DFT results

NbYO<sub>4</sub> [P-4m2, No. 115]
functional: MACE-MPA-0+D3(BJ) (machine-learned potential)
E<sub>form</sub>: -3.10 eV/atom

InSc<sub>2</sub>N<sub>3</sub> [I4/mmm, No. 139]
functional: PET-OMat-S (machine-learned potential)
E<sub>form</sub>: -1.19 eV/atom